Simulation summary

Calculations on the H-elimination step cyclo[CH2CH2CH2CHCH]* → cyclo[CH2CH2CHCHCH]* + H* on an Ru(10-15) slab with harmonic transition-state theory on rev-vdW-DF2 (remark: this method missed its lab check on barriers) yield a lg(k_fwd/s⁻¹) at 200 °C of 12.4, a lg(k_fwd/s⁻¹) at 300 °C of 12.6, a lg(k_fwd/s⁻¹) at 400 °C of 12.7, a log10(k_rev/s⁻¹) at 300 °C, per site at unit coverages of 7.2 and a log10 of the reactive sticking coefficient at 300 °C of 0.0. With harmonic transition-state theory on RPBE//rev-vdW-DF2, we obtain for the reaction cyclo[CH(O)CHCHCHCH]* + O* → cyclo[CCHCH(O)CHCH]* + OH* on Mo(321) a 200 °C forward rate constant per site at unit coverages, log10(k/s⁻¹) of -2.4, a 300 °C forward rate constant per site at unit coverages, log10(k/s⁻¹) of 0.3, a 400 °C forward rate constant per site at unit coverages, log10(k/s⁻¹) of 2.2 and a log10(k_rev/s⁻¹) at 300 °C, per site at unit coverages of 7.1.